First-principles data

Q: What does r²SCAN+rVV10 give for iPrOH adsorbed on fluorinated bixbyite In2O3(111), with 3.4 bridging F per nm² (molecular adsorption, coverage 0.56 nm⁻²)?
A: The shortest bond from adsorbate O to surface In is 2.24 Å, the shortest hydrogen bond (O-H···F, from the adsorbate's H to the acceptor) is 1.59 Å, the largest change in O-H bond length on adsorption is 0.033 Å and the largest change in C-O bond length on adsorption is 0.031 Å.

Task: estimate the PBEsol on HSE06 geometries result for a silicon-on-hafnium antisite defect next to a lanthanum atom occupying a hafnium lattice site (Si(Hf)–La(Hf)) in zircon-type HfSiO4 (charge -2, spin 1/2, about C1 symmetry, nucleus: Si with 3 O at 1.71 to 1.77 Å, part of the defect and with the most spin) (remark: the isotropic part lacks core polarization).
Answer: isotropic ²⁹Si hyperfine coupling a -2349 MHz and axial ²⁹Si hyperfine coupling b (A∥ = a + 2b) -45.4 MHz

Q: What does r²SCAN give for Sc at the Σ7 (321)[-111] symmetric tilt grain boundary in bcc Mo (substituting for Mo 2.9 Å from the boundary plane, one solute atom per 0.93 nm²) (remark: this method missed its lab check)?
A: The segregation energy from a substitutional site in bulk Mo (negative if bound) is 0.11 eV.

Q: What does RPBE give for Mn diffusion along the Σ5 (001) twist grain boundary in fcc Cu (remark: the same calculation in r2SCAN missed its lab check; may depend on the cell's width)?
A: The migration barrier of the pair of substitutional Mn and a vacancy on Cu sites (along [-130]) is 0.35 eV, the migration barrier of the Mn interstitial or interstitialcy (along [310]) is 0.56 eV and the migration barrier of the Mn interstitial or interstitialcy (along [-130]) is 0.56 eV.

Task: estimate the LC-ωPBE-D3(BJ)/SMD//B3LYP-D4 result for Si-O bond breaking by OH⁻(aq) in SiO2 modeled as a Si(OSiH3)F2-OSiH3 cluster (1 extra explicit H2O, 1 M etchant, associative mechanism) (remark: this method missed its lab check; with so few waters the separated reactants lie too high, so the etchant seems too reactive).
Answer: Gibbs energy of the reactant complex relative to the separated reactants (25 °C) 27.9 kJ/mol, Gibbs energy of the intermediate relative to the separated reactants (adduct, 25 °C) -80.1 kJ/mol, Gibbs energy of the second transition state relative to the separated reactants (Si-O breaks and H transfer, 25 °C) -12.4 kJ/mol and Gibbs energy of the product complex relative to the separated reactants (25 °C) -70.0 kJ/mol

Task: estimate the RPBE//r²SCAN+rVV10 result for the reaction O-Al(OMe)2* + H2O → O-Al(OH)(OMe)* + MeOH (co-reactant's ligand exchange; following O-H* + Al(OMe)3 → O-Al(OMe)2* + MeOH; the grafted Al is bonded to one O and two OH of the surface) on hydroxylated α-Al2O3(0001), with 15.3 bridging OH per nm² (1.37 nm² cell) (remark: r2SCAN+rVV10 missed its lab check on barriers).
Answer: activation barrier (from the adsorbed state) 0.35 eV, transition-state energy (relative to the separated reactants) 0.25 eV, reverse barrier (from the adsorbed products) 0.08 eV and overall barrier (largest rise from any state to a later one, desorption included) 0.35 eV

Task: estimate the r²SCAN result for a phosphorus vacancy defect next to a zinc atom occupying a gallium lattice site (Vac(P)–Zn(Ga)) in 3C-GaP (defect charge of 0) (remark: such values missed their lab check, which had only other elements; one k-point can split like atoms by about 0.3 eV).
Answer: initial-state Ga 2p binding-energy shift from the perfect crystal (mean over 3 atoms 4.7 Å from the defect's centre) -0.06 eV and initial-state P 2p binding-energy shift from the perfect crystal (mean over 2 atoms 5.0 Å from the defect's centre) -0.03 eV

Q: What does ωB97M-V/SMD//B3LYP-D4 give for the H2F3⁻ pathway for Si–O cleavage of the SiO_xN_y model cluster Si(NH2)2(OH)-OSiH3 in water (1 M etchant, 3 more waters treated explicitly, associative channel) (remark: this method missed its lab check; probably overstates the barrier, as another protonated group would leave first)?
A: The gas-phase electronic part of the Gibbs energy barrier at 25 °C is 84.0 kJ/mol, the continuum solvation part of the Gibbs energy barrier at 25 °C is 16.8 kJ/mol, the zero-point part of the Gibbs energy barrier at 25 °C is -6.4 kJ/mol, the thermal enthalpy part of the Gibbs energy barrier at 25 °C is -1.2 kJ/mol and the entropic (-TΔS) part of the Gibbs energy barrier at 25 °C is 3.3 kJ/mol.

Q: What does r²SCAN on HSE06 geometries give for an interstitial copper atom next to a zirconium atom occupying a hafnium lattice site (Cu(i)–Zr(Hf)) in monoclinic HfO2 in P21/c (0 charge state, S = 1/2, symmetry close to C1) (remark: this charge is never the stable one)?
A: The net spin on all the Cu atoms is 0.25 electrons, the net spin on all the Hf atoms is 0.18 electrons, the net spin on all the O atoms is 0.34 electrons and the net spin on all the Zr atoms is 0.23 electrons.

Q: What does optB88-vdW//rev-vdW-DF2 give for the N2H4* → NH2NH* + H* step on ruthenium(10-15) carrying 1.2 preadsorbed 1,3-cyclohexadiene (chd) molecules per nm² (1.69 nm² cell, chd: 1,3-cyclohexadiene) (remark: the same calculation in rev-vdW-DF2 missed its lab check on clean surfaces' barriers)?
A: The activation barrier from the adsorbed reactant is 0.77 eV and the reverse activation barrier from the separately adsorbed products is 1.50 eV.

Task: estimate the ωB97M-V/SMD//B3LYP-D4 result for the intermediate for In-P bond breaking in wet etching of InP by aqueous OH⁻ (cluster model In(OH)2(H2O)-PH2) (3 further explicit waters, etchant at 1 mol/L, hydrolysis; at this point: with the bond broken and no new group other than water on the metal).
Answer: In-P Wiberg bond order (bond to the leaving group) 0.05

Task: estimate the r²SCAN+rVV10 result for H-terminated Si(110) (one H per top Si atom) with 9.6 H per nm² replaced by I (periodic surface cell, 1.25 nm² in area) (remark: a rebuilt layer, which a real surface needn't reach; this method missed its lab check on level shifts).
Answer: shift of the vacuum level from the unmodified surface (against the potential deep in the slab) 0.62 eV

Task: estimate the HSE06 result for a cadmium atom occupying an indium lattice site (Cd(In)) in ordered In0.5Al0.5P in P-4m2 (remark: not checked against measurements).
Answer: highest stable charge 0.00 e and lowest stable charge -1 e

Q: What does r²SCAN-D4//ωB97X-D3(BJ) give for the gas-phase dissociative ionization e⁻ + VO(OEt)3 → VO(OEt)2 + OEt⁺ (rearranged) + 2 e⁻ (remark: not checked against measurements)?
A: The thermochemical threshold energy at 0 K is 10.21 eV.

Task: estimate the RPBE on r²SCAN geometries result for Ti migration by the vacancy mechanism in Mo3Al in Pm-3n (on Mo's site, paired with a vacancy of Mo) (remark: not checked against measurements; an upper bound; activation energies built on it missed their lab check).
Answer: migration barrier (in all three dimensions) 3.31 eV and top of the highest hop in which the guest moves (above the lowest guest-vacancy pair) 2.75 eV

Task: estimate the r²SCAN result for a Ga atom (with a share of the trapped electrons; neighbours O at 1.91, 1.95 and 2.02 Å; nearest metal In at 2.67 Å; 4.46 Å from the defect) at interstitial H (charge -1; as a hydroxyl; nearest metals Ga at 2.3 Å, Ga at 2.5 Å, In at 2.5 Å, In at 3.2 Å and In at 3.2 Å) in amorphous In-Ga mixed oxide with a molar In-to-Ga ratio of 1:1 (remark: a learned potential made the glass; metals trap two of the electrons, and in HSE06 such forms are almost never as stable as charge +1; includes a lasting rearrangement of the glass).
Answer: gain of s electrons in the atom's sphere (relative to the same atom without the defect) 0.14

Q: What does r²SCAN give for an O atom (of a hydroxyl; neighbours Ga at 1.87 Å (which has 4 O), Zn at 2.10 Å (5 O); H at 0.985 Å; 0.98 Å from the defect) at interstitial H (charge +1; as a hydroxyl; nearest metals Ga at 2.4 Å, Ga at 2.8 Å, Ga at 2.8 Å, Zn at 2.8 Å and Ga at 2.9 Å) in amorphous In-Ga-Zn-O (In:Ga:Zn = 1:2:1) (remark: not checked against measurements; a learned potential made the glass; includes a lasting rearrangement of the glass; without the cell's charged background, about 0.2 eV higher per unit of positive charge; with the core hole its sign may differ)?
A: The initial-state O 1s binding-energy shift (relative to its element's mean in the defect-free film) is 0.53 eV and the initial-state O 1s binding-energy shift (relative to the same atom without the defect) is 1.26 eV.

Task: estimate the PBEsol on rescaled r²SCAN geometries result for the interstitial-interstitial C–N complex in Co in Fm-3m (supercell of 108 sites, d(C–N) = 4.32 Å, no host neighbors in common, CN(C–Co) = 6, CN(N–Co) = 6) (remark: not checked against measurements).
Answer: binding energy (positive if they attract) -0.051 eV

Task: estimate the r²SCAN result for a lithium atom occupying a magnesium lattice site next to a gallium atom occupying a magnesium lattice site (Li(Mg)–Ga(Mg)) in MgO in Fm-3m (charge 0, atom: Li with 6 O at 2.12 to 2.19 Å, part of the defect).
Answer: Bader charge of Li (ground state) 0.86 e

Task: estimate the DD-r²SCAN result for a zinc vacancy defect (Vac(Zn)) in cubic ZnTe (μ_tot(q = 0) = 0 μB, μ_tot(q = -1) = 1 μB) (remark: the spin is unsure; from an extrapolated curve; such values missed their lab check).
Answer: relaxation energy (charge 0, from the geometry of charge -1) 0.88 eV

Task: estimate the PBEsol on HSE06 geometries result for a Si dangling bond (backed by two Si and one O) with Al in place of the Si (charge 0; 0.7 Å into the Si from the Si/SiO2 interface at the channel's upper face; nearest its centre are Al at 0.0 Å, O at 1.7 Å and Si at 2.4 Å) in a stack of HfO2/SiO2 on a (001)-oriented silicon substrate (remark: atoms' shifts narrowly missed their lab check; one small model of the interface).
Answer: initial-state Si 2p binding-energy shift caused by the defect (one atom 3.5 Å from the defect's centre) 0.08 eV, initial-state Si 2p binding-energy shift caused by the defect (one atom 3.6 Å from the defect's centre) 0.17 eV, initial-state Si 2p binding-energy shift caused by the defect (mean over 2 atoms 3.8 Å from the defect's centre) -0.07 eV, initial-state Si 2p binding-energy shift caused by the defect (mean over 4 atoms 4.0 Å from the defect's centre) -0.03 eV and initial-state O 1s binding-energy shift caused by the defect (one atom 4.0 Å from the defect's centre) -0.02 eV

Q: What does TASK give for an O vacancy with added F near the interface of amorphous La2O3 on amorphous SiO2 (1.8 Å into the amorphous La2O3 from interface 1) (remark: one site in one model; shallow levels aren't counted; includes a wider rearrangement of the stack)?
A: The stable charge with the Fermi level at the VBM of amorphous La2O3 is 3 e and the stable charge with the Fermi level at the CBM of amorphous La2O3 is -1 e.

Task: estimate the HSE06 result for a magnesium atom occupying a germanium lattice site (Mg(Ge)) in alpha-quartz GeO2 (spin magnetic moments of 0 and 1 μB in charge states 0 and -1, respectively, metastable in charge state -1) (remark: it has rearranged away from the named sites; one vibration describes it poorly; such values missed their lab check).
Answer: Huang Rhys factor (charge 0, from the geometry of charge -1) 89, effective phonon energy (charge 0, along the 0/-1 configuration coordinate) 25 meV, effective phonon energy (charge -1, along the 0/-1 configuration coordinate) 28 meV and emission width at 0 K (hole capture at charge -1) 0.58 eV

Task: estimate the r²SCAN+rVV10 result for As substituting for Se in freestanding pentagonal-structured monolayer PdSe2 (remark: such values missed their lab check).
Answer: transition level above valence band (+1/0) -0.18 eV, transition level below conduction band (+1/0) 1.79 eV, transition level relative to the vacuum level (+1/0) -5.79 eV, transition level above valence band (0/-1) 1.03 eV, transition level below conduction band (0/-1) 0.58 eV and transition level relative to the vacuum level (0/-1) -4.58 eV

Q: What does r²SCAN-D4//ωB97X-D3(BJ) give for the product complex of the gas-phase protolysis Nb((CH3)3CN)(N(CH3)2)3 + (CH3)3CNH2 → Nb((CH3)3CNH)((CH3)3CN)(N(CH3)2)2 + HN(CH3)2 (calculated as a singlet) (remark: not checked against measurements)?
A: The enthalpy at 298 K relative to the separated reactants is -26.9 kJ/mol.

Task: estimate the DD-PBE0 on HSE06 geometries result for a gold atom occupying a gallium lattice site (Au(Ga)) in wurtzite GaN in P63mc (charge +1, spin 3/2, about C3v symmetry, nucleus: N with 4 Ga at 1.93 to 1.96 Å, 4.93 Å from the atom with the most spin, mean of 6 alike).
Answer: isotropic ¹⁴N hyperfine coupling a 0.95 MHz, axial ¹⁴N hyperfine coupling b (A∥ = a + 2b) 0.56 MHz, quadrupole coupling eQVzz/h of ¹⁴N 0.14 MHz and net spin on the atom (in its Voronoi cell) 0.029 electrons

Task: estimate the HSE06-D3(BJ)//r²SCAN+rVV10 result for a neutral P atom on N's site in H-covered AlN(0001) (H on three top atoms in four, 1.00 nm² cell) (remark: includes a rearrangement of the surface; its k-points omit Γ, so the gap may be too wide).
Answer: calculated gap of the thin slab with its surface states (with P in the second atomic layer) 4.72 eV, highest occupied level of the slab (with P in the second atomic layer, relative to vacuum) -8.11 eV, lowest unoccupied level of the slab (with P in the second atomic layer, relative to vacuum) -3.39 eV, calculated gap of the thin slab with its surface states (with P in the sixth atomic layer) 4.76 eV, highest occupied level of the slab (with P in the sixth atomic layer, relative to vacuum) -8.65 eV and lowest unoccupied level of the slab (with P in the sixth atomic layer, relative to vacuum) -3.89 eV

Task: estimate the ωB97M-V//ωB97X-D3(BJ) result for gaseous CrO(OH)(OiPr) (name: hydroxo(isopropoxo)oxochromium) (remark: not checked against measurements).
Answer: adiabatic ionization energy 8.77 eV

Q: What does rev-vdW-DF2 give for an ordered monolayer of the amine C12H27N (R-NH2 → RNH2*, R = dodecyl) on clean nickel (111) surface (areal density 3.85 nm⁻², 1-molecule supercell) (remark: not checked against measurements; uncertain by about 0.2 μB)?
A: The change in the ferromagnetic slab's spin moment on coating is -0.2 μB per molecule.

Task: estimate the HSE06 ΔSCF on r²SCAN+rVV10 geometries result for a surface Ti atom (bonded to 6 O; 1.4 Å below the adsorbate-free surface's top heavy atom) beside the adsorbed product of the step O-H* + Ti(OEt)4 → O-Ti(OEt)3* + EtOH on surface-hydroxylated anatase TiO2(001) (4.7 OH_t/nm²) (0.78 nm⁻² coverage) (remark: its lab check passed, but had no case like this; the real surface's full reconstruction is left out; its calibration, in a metal, may not carry over; the product may have lower forms; less sure for a transition metal in a compound).
Answer: core-level Ti 2p3/2 binding energy (from the vacuum level of the adsorbate-free surface, calibrated to one measured line) 463.36 eV

Q: What does r²SCAN give for Zn solute at the fcc Rh Σ3 (111)[1-10] STGB (coherent twin) (sitting substitutionally on Rh positions, solute excess counted as 5.33 solute atoms per nm²)?
A: The shortest Zn-Rh distance is 2.68 Å, the Bader charge of the Zn solute is 0.49 e and the expansion normal to the boundary, relative to the clean one is -0.01 Å.

Q: What does HSE06 give for O-site N near the a-Al2O3/a-InGaZnO4 interface (z = 5.2 Å into a-Al2O3 (z = 0 at interface 2), bonding neighbors: 3 Al) (remark: one site in one model; a nearby site is lower; a lower state of another sort isn't counted; includes a wider rearrangement of the stack; not converged with the cell's size; an unsure charge correction; this method missed its lab check; includes rebonding)?
A: The vertical level above valence band of amorphous InGaZnO4 (charge +5 to +4) is 3.06 eV, the relaxation energy after the vertical transition (charge +5 to +4) is 1.70 eV, the vertical level above valence band of amorphous InGaZnO4 (charge +4 to +5) is -0.07 eV, the relaxation energy after the vertical transition (charge +4 to +5) is 1.43 eV and the mass-weighted displacement ΔQ between the charge states (+5/+4) is 6.8 amu^½ Å.